Within r²SCAN, ScIn2Sn in P4/mmm (no spin) is found to have a bulk modulus of 65 GPa.